| Formula | System | Theory | Remark | (+7/+5) charge transition level above the VBM of amorphous InGaZn₄O₇ [eV] |
|---|---|---|---|---|
| C on O's site with added H near the interface of amorphous Al2O3 on amorphous InGaZn4O7 | 6.6 Å into the amorphous InGaZn4O7 from interface 1 | TASK | one site in one model; the passivant doesn't stay bonded at the defect; includes a wider rearrangement of the stack; an unsure charge correction; its depth differs with its charge; the same calculation in HSE06 missed its lab check | 1.06 |